DFT results

Pt5Rh4 (I4/mmm, tetragonal), (100) facet, 8.2 Å film / PBEsol / density of states within about 0.2 eV of the Fermi level 1.993 states/eV per atom
Cr2LaP2 (I4/mmm, tetragonal), (101) facet, 10.7 Å film / r2SCAN / density of states within about 0.2 eV of the Fermi level 0.604 states/eV per atom / spin polarisation near the Fermi level -12.07 % / largest spin moment on one atom 3.462 μB
LaIrAs2 (R-3m), (11-20) surface, 10.2 Å film / GAM / density of states within about 0.2 eV of the Fermi level 0.521 states/eV per atom
Mg2Ca6O (Fm-3m, cubic), (111) facet, 17.5 Å film / HISS / density of states within about 0.2 eV of the Fermi level 0.628 states/eV per atom
CuPd2Ca2 (Immm, orthorhombic) / mBEEF / density of states within about 0.2 eV of the Fermi level 0.308 states/eV per atom
Ag2PdY3 (P4/mmm, tetragonal), (110) facet, 7.5 Å film / r2SCAN / density of states within about 0.2 eV of the Fermi level 0.812 states/eV per atom
CaSc2In3 (P4/mmm), (110) surface, 10.1 Å film / r2SCAN (remark: doubtful) / density of states within about 0.2 eV of the Fermi level 0.617 states/eV per atom
AgLa2As (Cmcm, orthorhombic) / PBEsol / density of states within about 0.2 eV of the Fermi level 0.681 states/eV per atom
SnSi3CGe3 (Amm2, orthorhombic), (010) facet, 12.3 Å film / r2SCAN / density of states within about 0.2 eV of the Fermi level 0.256 states/eV per atom
GaInAg2Sr (Imm2, orthorhombic), (010) facet, 4.5 Å film / r2SCAN / density of states within about 0.2 eV of the Fermi level 0.535 states/eV per atom
Al4AuSc5 (P4/mmm, tetragonal) / r2SCAN (remark: doubtful) / density of states within about 0.2 eV of the Fermi level 0.597 states/eV per atom
PdTa3 (Cmmm, orthorhombic) / LDA / density of states within about 0.2 eV of the Fermi level 0.958 states/eV per atom / mean Fermi velocity 4.028 10⁵ m/s
Al3Ag7 (Pmm2, orthorhombic), (110) facet, 9.4 Å film / r2SCAN+D3(BJ) / density of states within about 0.2 eV of the Fermi level 0.297 states/eV per atom
SnCo2Zr2 (Cmmm, orthorhombic), (100) facet, 3.9 Å film / HSE06 / density of states within about 0.2 eV of the Fermi level 0.537 states/eV per atom
NbNiAs (Pnma), (100) surface, 6.2 Å film / PBEsol / density of states within about 0.2 eV of the Fermi level 0.787 states/eV per atom
InAuSr (Pnma, orthorhombic), (100) facet, 15.3 Å film / HSE06 / density of states within about 0.2 eV of the Fermi level 0.484 states/eV per atom
Pd3Au3Cu2 (Immm), (100) surface, 5.9 Å film / HSE12 / density of states within about 0.2 eV of the Fermi level 0.172 states/eV per atom
CuHfGe2 (P4/nmm, tetragonal), (100) facet, 5.6 Å film / vdW-DF-cx / density of states within about 0.2 eV of the Fermi level 0.648 states/eV per atom
Ni8Mo (I4/mmm, tetragonal), (100) facet, 3.7 Å film / AM05 / density of states within about 0.2 eV of the Fermi level 1.714 states/eV per atom / spin polarisation near the Fermi level -56.88 % / largest spin moment on one atom 0.652 μB
ZrVCN (R-3m, rhombohedral), (11-20) facet, 7.7 Å film / HSE06 / density of states within about 0.2 eV of the Fermi level 0.272 states/eV per atom
InAu2Th (Fm-3m, cubic) / r2SCAN (remark: doubtful) / density of states within about 0.2 eV of the Fermi level 0.416 states/eV per atom / mean Fermi velocity 8.861 10⁵ m/s
RuAl8, (100) film, about 13 Å thick ({110} on the underlying cubic axes) / r2SCAN / density of states within about 0.2 eV of the Fermi level 0.375 states/eV per atom
AlCo2Mo (P4/mmm, tetragonal), (110) facet, 5.7 Å film / PBEsol / density of states within about 0.2 eV of the Fermi level 1.013 states/eV per atom
Au5Pd4Sc (P-1, triclinic), (001) facet, 18.2 Å film / HSE06 / density of states within about 0.2 eV of the Fermi level 0.250 states/eV per atom